Simulation summary

We ran DFT-r2SCAN on Ca3Ag3SbP2 in P-62m and found that its dNN(Ag–P) is 2.68 Å, its dNN(Ag–Sb) is 2.88 Å and its dNN(Ca–P) is 3.03 Å.
We ran DFT-r2SCAN on La2PtGe2 in C2/m and found that its reflectivity (450 nm) is 41 %, its reflectivity (550 nm) is 47 %, its reflectivity (633 nm) is 47 % and its reflectivity (650 nm) is 47 %.
We ran DFT-HSE06 on orthorhombic CdF₆RbRh in Imma and found that its calculated direct band gap is 3.41 eV and its calculated band gap with SOC is 3.36 eV.
We ran DFT-HSE06 on tetragonal Li₂NbS₄Tl in I4̄2m and found that its calculated direct band gap is 2.44 eV, its calculated band gap with SOC is 2.40 eV and its calculated Eg^dir (with SOC) is 2.40 eV.